Pb2Zn2S3Se [P3m1] was studied in PET-OMat-S (machine-learned potential), where its V/N equals 27.9 Å^3/atom.